DFT results

According to PET-OMat-S (machine-learned potential), VCr2Co6Al3 in Immm has a B0 of 194 GPa.

According to DFT (PBEsol), orthorhombic Li2CdI4 in Cmmm, #65 has a B0 of 18 GPa.

At the DFT (PBEsol) level, monoclinic Ba2CaAl2As4 in C2/m, #12 shows a B0 of 45 GPa.

According to BEEF-vdW, tetragonal Li2CaTiO4 in I-42m, #121 has a B0 of 72 GPa.

At the DFT (PBEsol) level, trigonal Mn5Ge in P-3m1, #164 shows a B0 of 187 GPa.

At the HSE06 hybrid DFT level, tetragonal GePdNi2Si2 in P4mm, #99 shows a B0 of 152 GPa.

According to DFT (PBEsol), hexagonal Ti2GeN in P63/mmc, #194 has a B0 of 181 GPa.

According to DFT (PBEsol), orthorhombic TaW2Mo in Imm2, #44 has a B0 of 284 GPa.

According to PET-OMat-S (machine-learned potential), MgTaF6 in Fm-3m has a B0 of 76 GPa.

According to PET-OMAD-S (machine-learned potential), ScZrW4 in F-43m has a B0 of 199 GPa.

According to rVV10, monoclinic TaPt2S3Te2Se in Cm, #8 has a B0 of 44 GPa.

According to DFT (PBEsol), monoclinic Y6Ge3Se2S in C2/m, #12 has a B0 of 75 GPa.